Simulation summary

Crystal  Space group  Case  Theory  Result
Ba5Sc6O14  Cmc21  interstitial Zn  r2SCAN, against HSE06's band edges  donor CTL below the CB minimum 1.53 eV; E_A − E_V 4.57 eV; energy separation between the deepest defect level and the nearest band edge 1.53 eV
NbO(AsO4)  P4/nmm  -  r2SCAN meta-GGA  shear modulus μ 53.5 GPa; Young's modulus 137 GPa